Calculated properties

Calculations on O$_{8}$Se$_{2}$SnTl$_{2}$ in R$\bar{3}$m, No. 166 with HSE06+BSE yield a lowest direct exciton binding energy of 0.652 eV, an energy of the lowest optically active exciton of 3.916 eV and a refractive index at 589 nm including excitonic effects of 2.248.

With HSE06+BSE, we obtain for NaSc2BiO6 in R3 (at 16 GPa) a lowest direct exciton binding energy of 0.878 eV, an energy of the lowest optically active exciton of 3.225 eV and a refractive index at 589 nm including excitonic effects of 2.179.